crystal  symmetry  case  functional  remark  maximum zone-center phonon frequency (no LO-TO splitting) [cm^-1]
Tl2TeCl4Br2  I4/mmm  -  PET-OMAD-S (machine-learned potential)  without LO-TO splitting  280
Sn3Se2Te  P-3m1  -  optB88-vdW  without LO-TO splitting  147
Ag3BiO6  Cmmm  -  SevenNet-l3i5 (machine-learned potential)  without LO-TO splitting  475
C10H10F6IN2P  C2/m  -  SevenNet-0+D3(BJ) (machine-learned potential)  without LO-TO splitting  3220
indium bismuthide  P4/nmm  ε_biax = +1.5% in the (100) plane  DFT-PBEsol  without LO-TO splitting  119
lanthanum sesquitelluride  Fddd  -  PET-OMat-S (machine-learned potential)  without LO-TO splitting  153
In5PAs4  Imm2  -  MACE-MPA-0 (machine-learned potential)  without LO-TO splitting  303
BaCaF2  R-3m  -  PET-MAD-S 1.6 (machine-learned potential)  without LO-TO splitting  307